Simulation summary

We ran HSE06 on the point defect Cr(Al) in wurtzite aluminium nitride (P63mc) (charge -2, spin 5/2, about C3v symmetry, nucleus: Al with 4 N at 1.81 to 1.92 Å, 3.09 Å from the atom with the most spin, mean of 6 alike) (remark: the isotropic part lacks core polarization) and found that its principal ²⁷Al hyperfine value (smallest in size) is 1.06 MHz, its principal ²⁷Al hyperfine value (middle in size) is 1.55 MHz and its principal ²⁷Al hyperfine value (largest in size) is 3.01 MHz.
We ran HSE06 on the point defect Ru(i) in α-aluminium oxide (R-3c) (charge +1, spin 1/2, about Ci symmetry, nucleus: Al with 6 O at 1.84 to 2.05 Å, 2.84 Å from the atom with the most spin, mean of 2 alike) (remark: the isotropic part lacks core polarization) and found that its principal ²⁷Al hyperfine value (smallest in size) is -1.77 MHz, its principal ²⁷Al hyperfine value (middle in size) is -3.78 MHz and its principal ²⁷Al hyperfine value (largest in size) is -3.94 MHz.